DFT results

[RPBE on rescaled r²SCAN geometries] TiSi2 (space group Fddd, orthorhombic), free-standing 1.24 nm thick (111) film, cell setting a shortest and c longest, 20 layers thick, Si termination top and bottom with the cut 0.28 Å above the next Si layer, ordered adsorbed O at 4.4 nm⁻² on the top side only, 300 K, current flowing along [1-10] (remark: not checked against measurements; partly reconstructed from the ideal cut; for the clean film: partly reconstructed from the ideal cut): ratio to the clean film's ballistic conductance (along the same crystal direction) = 0.924